Calculated properties

r²SCAN with HSE06's shift gives a-Ti$_{0.83}$Al$_{0.17}$O$_{x}$ (remark: a learned potential made the glass) a calculated Tauc gap of 4.11 eV and a refractive index at 633 nm of 2.330. r²SCAN with HSE06's shift gives amorphous silicon strontium oxynitride (Si$_{0.63}$Sr$_{0.37}$O$_{0.902}$N$_{0.486}$) (remark: a learned potential made the glass) a calculated Tauc gap of 4.98 eV and a refractive index at 633 nm of 1.760. r²SCAN with HSE06's shift predicts that amorphous Ti80Nb20 oxide (remark: a learned potential made the glass) has a calculated Tauc gap of 3.96 eV and a refractive index at 633 nm of 2.405. r²SCAN with HSE06's shift predicts that a-Sn$_{0.61}$Zn$_{0.27}$Hf$_{0.12}$O$_{1.73}$ (remark: a learned potential made the glass) has a calculated Tauc gap of 2.51 eV and a refractive index at 633 nm of 2.072.